First-principles data

* V2W3Cr2 (space group R-3m): r²SCAN V–Cr nearest-neighbor distance 2.57 angstrom, W–Cr nearest-neighbor distance 2.61 angstrom, NN W–W separation 2.61 angstrom
* V$_{2}$MnSbO$_{8}$ (space group Cmmm): HSE06 highest Mn on-site moment magnitude within atom-centered spheres 3.36 μ_B, highest V on-site moment magnitude within atom-centered spheres 0.86 μ_B
* Ta5SnB2 (space group I4/mcm): r²SCAN formation enthalpy -0.43 eV atom⁻¹
* Bi$_{2}$Ir (space group P2$_{1}$/c): r2SCAN+rVV10 formation enthalpy -0.06 eV atom⁻¹